Computed values

Sn substituting for In, with H added, near the a-HfO2/a-In2O3 interface, depth in a-In2O3 = 6.6 Å, relative to interface 1 by r²SCAN (remark: one site in one model; shallow levels aren't counted) => stable charge q between the valence and conduction band edges of a-In2O3 2 e